DFT results

* Pb3SiGe4 (space group P-43m): PBE atomic volume 30.2 Å^3/atom
* K4CuCrS4 (space group I222): PET-OMat-S (machine-learned potential) atomic volume 26.4 Å^3/atom
* NaLiTaNbO6 (space group R3): MACE-MPA-0+D3(BJ) (machine-learned potential) atomic volume 12.1 Å^3/atom
* Zr2InC MAX phase (space group P6_3/mmc, No. 194), -1.5% biaxial strain in the (0001) plane: LDA atomic volume 17.2 Å^3/atom
* TiSi2O6 (space group C2): r2SCAN+D3(BJ) atomic volume 13.9 Å^3/atom
* Fe2LuSi2 (space group I4/mmm, No. 139): SevenNet-l3i5 (machine-learned potential) atomic volume 14.5 Å^3/atom
* FeB-type TiSi (space group Pnma), +1.6% uniaxial strain along [010]: r²SCAN atomic volume 14.9 Å^3/atom
* ScGaSb2 (space group R-3m, No. 166): PW91 atomic volume 25.8 Å^3/atom